Cd4OSe3 in #215 | HSE06 | κ_lat (a axis, 300 K, HSE06 BTE) 3.33 W/m-K | κL along b at room temperature (BTE, HSE06) 3.33 W/m-K | lattice thermal cond. κ_latt ∥ c (T = 300 K, HSE06, Boltzmann eq.) 3.33 W/m-K | Λ at κ_cum/κL = 0.5 (HSE06 phonon BTE, 300 K) 58.9 nm | mean phonon thermal conductivity κph at room temperature for isotopically pure material (Boltzmann transport, HSE06) 3.37 W/m-K | four-phonon scattering fraction for heat-carrying phonons at room temperature (BTE, HSE06) 20.9 %
LuCu4Be in P-6m2, spin-orbit: if heavy | the Boltzmann equation for a metal (r2SCAN, scaled by Ziman's formula, with PBEsol's spin-orbit correction) | electrical resistivity due to phonon scattering at 77 K in the Ziman approximation, using r2SCAN with any correction for spin-orbit interaction 2.75 μΩ·cm
Ni5Rh4 in #139 | LDA | modulus of rigidity 121 GPa | elastic modulus (E) 315 GPa
AsS2 in P21 | HSE06 | calculated minimum direct energy gap 2.06 eV
MgHg2CdTe4 in #121, temperature: 300, mass of: Hg, mass: 112.4 | Boltzmann equation in r2SCAN, with Hg's mass set to 112.4 | orientation-averaged phonon thermal conductivity at room temperature from the Boltzmann transport equation using r²SCAN and a modified mass for one element 1.08 W/m-K | lattice thermal conductivity along the most conductive direction at room temperature (BTE, r2SCAN, atomic mass of one element changed) 1.12 W/m-K | minimum over directions of the lattice thermal conductivity κl at room temperature from r2SCAN Boltzmann transport with mass substitution on one element 0.99 W/m-K | κL,max/κL,min at room temperature (r²SCAN, BTE, mass of one element modified) 1.13 | mean phonon thermal conductivity of the isotopically pure crystal at room temperature from the Boltzmann transport equation in r2SCAN, with the mass of one element altered 1.08 W/m-K | r²SCAN BTE mode-averaged phonon linewidth normalized by frequency at room temperature with mass substitution on one element 4.49 %
GeSbTe3 in #148 | vdW-DF-cx | net magnetic moment μ 0.00 μB/atom
Rb2AlF5 in #123 | the Bethe-Salpeter equation for an X-ray absorption spectrum (on r2SCAN's bands) (remark: at one of F's 2 sites) | F K-edge XANES first-peak cross section (BSE) 1.69 Mb
CuAlSeS in I212121 | HSE06 | E_form -0.89 eV/atom
ordered Ba0.75Sr0.25O in #221 | r2SCAN | modulus of rigidity 41 GPa | elastic modulus (E) 105 GPa
Ba2GeP2 in #14 | HSE06 | calculated band gap 0.95 eV
RbCu2TaSe4 in #40 | Boltzmann equation in r2SCAN | r2SCAN BTE coherent share of κ_lat at room temperature 18.54 % | ratio of maximum to minimum directional lattice thermal conductivity at room temperature from the Boltzmann transport equation with the r2SCAN functional 3.48 | lattice thermal conductivity along the least conductive direction at room temperature (BTE, r2SCAN) 0.22 W/m-K | mean relative phonon linewidth at room temperature (BTE, r2SCAN) 4.53 % | r2SCAN direction-averaged lattice thermal conductivity κL at room temperature 0.463 W/m-K
BaSrTi2O6 in #107 | HSE06 | net magnetic moment μ 0.00 μB/atom
Mg4TiN4 in #2 | strained cells' stresses (r2SCAN) | longitudinal elastic constant supplied to AMSET 233 GPa
YHfGa6 in #123 | rev-vdW-DF2 | crystallographic density Dx 7.83 g/cm3 | energy above the lowest-energy combination of other phases 12 meV per atom | DOS(EF) 0.28 per eV per atom
ordered In0.5Al0.5P in #115, bands: hse06, direction: fastest, kelvin: 600, field: 100, length: 50, screening: 0.0141 | ensemble Monte Carlo (on r2SCAN's valleys corrected by HSE06, with an input set by hand) (remark: with an input chosen by hand) | maximum of the electron velocity–field curve at 600 K 0.73 10⁷ cm/s | field E at which electron vd reaches 90% of v_max at 600 K 63 kV/cm | 600 K electron velocity roll-off from the peak field Ep to 2E_p 13 % | 600 K electron drift velocity under an applied field of 100 kV/cm 0.73 10⁷ cm/s | average electron energy at 100 kV/cm and 600 K 0.228 eV | average electron transit velocity for the first 50 nm traveled in a 100 kV/cm field at 600 K 0.84 10⁷ cm/s
YCu4Si2 in #65 | r2SCAN | E_form -0.42 eV/atom
β-HfB2O5 | r2SCAN | lattice thermal conductivity along the most conductive direction at room temperature (BTE, r2SCAN) 15.22 W/m-K
Ag2Al2Te3S in #5 | r2SCAN | mean atomic volume 28.0 A^3/atom
Ba4ZrTi3O12 in #107 | G0W0@r2SCAN, with spin-orbit coupling where it matters, averaged at 300 K, over all directions | mean effective mass of conduction electrons from one-shot GW 0.677 m₀
ZnBeO2 in #33, temperature: 300 | Boltzmann equation in r2SCAN | r2SCAN direction-averaged lattice thermal conductivity κL at room temperature 22.97 W/m-K | lattice thermal conductivity along the least conductive direction at room temperature (BTE, r2SCAN) 20.74 W/m-K | ratio of maximum to minimum directional lattice thermal conductivity at room temperature from the Boltzmann transport equation with the r2SCAN functional 1.17 | mean relative phonon linewidth at room temperature (BTE, r2SCAN) 0.91 % | r2SCAN BTE coherent share of κ_lat at room temperature 1.62 %
Sb3Te2 in R-3m | r2SCAN+rVV10 | mean atomic volume 30.5 A^3/atom
antifluorite K2Te | Boltzmann equation in r2SCAN | r2SCAN BTE coherent share of κ_lat at room temperature 3.00 % | ratio of maximum to minimum directional lattice thermal conductivity at room temperature from the Boltzmann transport equation with the r2SCAN functional 1.00 | lattice thermal conductivity along the least conductive direction at room temperature (BTE, r2SCAN) 2.52 W/m-K | mean relative phonon linewidth at room temperature (BTE, r2SCAN) 2.30 % | average lattice thermal conductivity at room temperature from the Boltzmann transport equation with r2SCAN 2.52 W/m-K | direction-averaged κL (r2SCAN, 300 K, 20 nm grains) 1.19 W/m-K
Y2ZrO5 in Pnma | r2SCAN, of the electrons alone, at long wavelengths | optical birefringence 0.059 | optical index n 2.162
NbCrGe in #189, wavelength: 633, thickness: 10 | PBEsol | b* color value (+ yellow, − blue) 4 | CIELAB chroma C*ab 6 | α_sol (flat surface) 40 % | luminous transmittance in daylight (10 nm film) 11 % | spectral width of the hyperbolic region 0.00 eV | reflectivity difference ΔR between polarisations at λ = 633 nm 0 points